{"compound": "tetragonal Ti-Ag-Al compound Ti7AgAl24", "space_group": "P4/mmm, No. 123", "system": "compare: mixture", "method": "DFT-LDA", "V0 (LDA) [A^3/atom]": 15.23, "E_f (LDA) [eV atom⁻¹]": -0.354}